First-principles data

crystal & case & method & remark & mean number of aluminum atoms coordinating each Al atom & partial coordination number of Ti around Al & partial coordination number of Al around Ti & mean number of titanium atoms coordinating each Ti atom \\
\hline
amorphous phase of Al60Ti40 & ISPIN = 1, neighbour if dij < ri + rj + 0.45 Å (covalent radii) & r2SCAN & a learned potential made the glass & 3.84 & 5.49 & 8.24 & 4.68 \\